{"compound": "Hg7Se2", "space_group": "No. 115", "method": "r2SCAN+rVV10, from the optical spectrum", "plasma frequency of the conduction electrons [eV]": 3.62}
{"compound": "Ge3Te4S2", "space_group": "No. 43", "method": "r2SCAN", "magnetic moment [μ_B/atom]": 0.00}